First-principles data

Formula; Functional; Remark; n at 1550 nm
a-In14Sn8Se78; r²SCAN with HSE06's shift; a learned potential made the glass; 2.921
a-Ge14Te73Se13; r²SCAN with HSE06's shift; a learned potential made the glass; 4.349
a-Ga16Ge18Te66; r²SCAN with HSE06's shift; a learned potential made the glass; 3.970
amorphous Sb32Te62Se6; r²SCAN with HSE06's shift; a learned potential made the glass; 4.889